Computed values

At the r2SCAN+rVV10 level, Li₄Y₃UTe₈ [R3̄m, No. 166] shows a hole effective mass m<sub>h</sub>* in the (001) plane of 23 m0 and a hole eff. mass (c direction) of 34 m0.
According to r2SCAN+U+rVV10 shifted to the HSE06 gap, MgMn5Cl12 [C2/m] has a RI (long-wavelength limit) of 1.80, an electronic dielectric constant of 3.24, a n(589 nm) of 1.83, a long-wavelength refractive-index anisotropy of 0.043, an optical birefringence at 589 nm of 0.046 and a V<sub>d</sub> of 42.
At the r2SCAN level, orthorhombic MgPd<sub>6</sub>Cu<sub>5</sub> [Cmmm] shows a formation energy of -0.26 eV atom⁻¹.
According to r2SCAN, hexagonal V<sub>4</sub>AuSiC<sub>2</sub> [P-6m2] has a spectral extent of optical hyperbolicity of 0.00 eV and an average interband dielectric loss factor ε″ over the 800–2500 nm band of 44.
At the r2SCAN level, tetragonal Ca<sub>2</sub>PdAu<sub>3</sub>Zn<sub>4</sub> [P-4m2] shows a d<sub>NN</sub>(Au–Zn) of 2.53 Å, a d<sub>NN</sub>(Pd–Zn) of 2.56 Å and a d<sub>NN</sub>(Ca–Au) of 3.17 Å.
According to r2SCAN, monoclinic Co<sub>4</sub>RhPt<sub>3</sub> [C2/m] has an on-site magnetic moment m_Rh of 0.61 μ_B.
According to r2SCAN, orthorhombic Cu<sub>3</sub>Ag [Pmmn] has a C11 of 213 GPa, a C12 of 131 GPa, a C13 of 96.1 GPa, a C22 of 149 GPa, a C23 of 138 GPa and a C33 of 173 GPa.
According to r2SCAN, orthorhombic Y<sub>6</sub>Rh<sub>2</sub>Zn [Immm] has a mean atomic volume of 25.4 Å³ per atom.